Formula, System, Functional, Remark, "Transition-state energy relative to that on the clean surface, both referenced to the gas phase [eV]"
reaction Mo(CH3C(O)CC(CH3)O)(acac)* → Mo(acac)* + CH3C(O)CC(CH3)O* on Mo(110) precovered with 11.4 O per nm², "1.75 nm² cell, acac: acetylacetonate", r²SCAN+rVV10//rev-vdW-DF2, "the same calculation in rev-vdW-DF2 missed its lab check on clean surfaces' barriers; the layer has a lower arrangement that the search missed; the layer rearranges into a higher form than its reference, and a lower one may exist; the barrier may be too low, as DFT didn't follow the whole path; the clean surface was searched harder than the layer; the clean surface's cell may differ in width", 3.81
H2O(ads) → OH(ads) + H(ads) on chd-precovered (1.9 nm⁻²) Ru(0001), "1.59 nm² cell, chd: 1,3-cyclohexadiene", r²SCAN+rVV10//rev-vdW-DF2, the same calculation in rev-vdW-DF2 missed its lab check on clean surfaces' barriers; the clean surface's cell may differ in width, -0.13